First-principles data

LaGaN [Cmcm], (101) surface | r2SCAN+rVV10 | surface energy: 0.95 J/m2
Mn3 Os1 Ru5 Sn3 [#156] | r2SCAN | net magnetic moment: 0.00 μB/atom
Bi2 F4 O1 [#63] | r2SCAN+rVV10 | exfoliation energy: 34.7 meV/Å² | exfoliation energy without the dispersion term: 17.9 meV/Å²
As2 Mg4 O1 [#139] | HSE06 | calculated band gap: 1.82 eV
Lu2 Te3 [#166] | HSE06 | calculated band gap: 1.57 eV
Lu2 Ru4 W1 Zr1 [#166] | r2SCAN | net magnetic moment: 0.00 μB/atom
Ge3 Ir5 [#55] | r2SCAN | net magnetic moment: 0.00 μB/atom
Sr2PtGeO6 [R-3] | HSE06 | calculated least direct gap: 1.81 eV | calculated band gap with spin-orbit coupling: 1.91 eV